Simulation summary

a Si dangling bond (backed by three Si) near the interface of HfO2 on Si(001) (0.6 Å into the Si from interface 1, the upper (001) face of Si against HfO2, total charge +1, reaction: among the atoms of Si-H + H on an anion, a step that breaks Si-H and O-H and forms Si-H and O-H) was studied in r2SCAN meta-GGA (remark: one path at one site in one model; the reactants have a lower arrangement; the same calculation in HSE06 missed its lab check), where its E(initial) w.r.t. isolated neutral DB + gas-phase H$_2$ + hole at E$_{VBM}$(Si) equals -1.01 eV.
A Si dangling bond (backed by three Si, a centre of the Pb family) near the interface of SiO$_2$/Si(001) (0.9 Å into the Si from interface 1, total charge +1, reaction: Si-H + H in a bond of the channel → bare Si + H2) was studied in HISS (remark: one path at one site in one model; the H2 is bound to the site; may include a change elsewhere in the stack; the same calculation in HSE06 missed its lab check), where its E(initial) w.r.t. isolated neutral DB + gas-phase H$_2$ + hole at E$_{VBM}$(Si) equals -0.96 eV, its E$_{TS}$ − [E(DB⁰) + E(H$_2$, gas) + E(h⁺ at Si VBM)] equals 0.60 eV and its energy of the final state with respect to the bare neutral dangling bond, a free H$_2$ molecule and a hole at the silicon valence band maximum equals 0.00 eV.
near-interface Si dangling bond (back bonds: 2 N, 1 O) in Si$_2$N$_2$O on Si(001) (3.4 Å into the amorphous Si2N2O from interface 2, total charge +1, reaction: Si-H + H on an anion → bare Si + H2) was studied in r2SCAN meta-GGA (remark: one path at one site in one model; the bonds that change differ from those named; the reactants have a lower arrangement; not checked against measurements), where its E(initial) w.r.t. isolated neutral DB + gas-phase H$_2$ + hole at E$_{VBM}$(Si) equals -0.29 eV.
Within HISS, a Si dangling bond (backed by three Si, a centre of the Pb family) near the interface of Si$_4$O$_5$N$_2$/Si(001) (0.9 Å into the Si from interface 1, total charge +1, reaction: among the atoms of Si-H + H in a bond of the channel, a step that breaks Si-H and Si-H and forms Si-Si and H-H) (remark: one path at one site in one model; the H2 is bound to the site; the same calculation in HSE06 missed its lab check) is found to have an E(initial) w.r.t. isolated neutral DB + gas-phase H$_2$ + hole at E$_{VBM}$(Si) of -0.85 eV.
a Si dangling bond (backed by two Si and one O) near the interface of Al2O3 on Si(001) (0.6 Å into the Si from interface 2, the lower (001) face of Si against Al2O3, total charge +1, reaction: Si-H + H in a bond of the channel → bare Si + H2) was studied in HISS (remark: one path at one site in one model; the same calculation in HSE06 missed its lab check), where its E(initial) w.r.t. isolated neutral DB + gas-phase H$_2$ + hole at E$_{VBM}$(Si) equals -0.63 eV, its E$_{TS}$ − [E(DB⁰) + E(H$_2$, gas) + E(h⁺ at Si VBM)] equals 0.54 eV and its energy of the final state with respect to the bare neutral dangling bond, a free H$_2$ molecule and a hole at the silicon valence band maximum equals -0.37 eV.
Within r2SCAN meta-GGA, a Si dangling bond (backed by two Si and one O) near the interface of HfSiO4 on Si(001) (0.6 Å into the Si from interface 2, the lower (001) face of Si against HfSiO4, total charge +1, reaction: Si-H + H on an anion → bare Si + H2) (remark: one path at one site in one model; the reactants have a lower arrangement; the same calculation in HSE06 missed its lab check) is found to have an E(initial) w.r.t. isolated neutral DB + gas-phase H$_2$ + hole at E$_{VBM}$(Si) of -0.53 eV.